First-principles data

When 121Sb Mössbauer spectroscopy of strontium rhodium platinum antimonide (Sr2Rh3PtSb4) [P-4m2] is calculated with r²SCAN, the site-averaged isomer shift δIS (rel. to InSb) is 1.46 mm/s.